| crystal | symmetry | system | functional | result |
|---|---|---|---|---|
| MnFePtNi | Pmm2 | -1.5% biaxial strain in the (001) plane, other dimensions held | LDA | density of electronic states g(E) within roughly 0.4 eV on either side of the Fermi level 1.103 states/eV per atom; largest local magnetic moment (spin contribution) 3.198 μ_B |
| Ba2ZrTiO6 | P4/mmm | -1.2% uniaxial strain along [100] | LDA | volume per atom 13.3 Å³ per atom |